{"formula": "amorphous InGaZnO4 of low density (4.75 g/cm³)", "case": "Ga atom (bonded to 4 O; 3.18 Å from the defect) at interstitial H (charge -1; as H on metal; nearest metals Ga at 1.5 Å, Ga at 3.2 Å and In at 4.0 Å)", "xc": "DFT (r2SCAN)", "remark": "not checked against measurements; a learned potential made the glass; usually not the lowest form at this charge; without the cell's charged background, about 0.2 eV higher per unit of positive charge; with the core hole its sign may differ", "initial-state chemical shift of the Ga 1s binding energy from its mean in the defect-free film [eV]": -0.13, "initial-state gallium 1s core-electron binding energy minus that of the same atom without the defect [eV]": 0.03}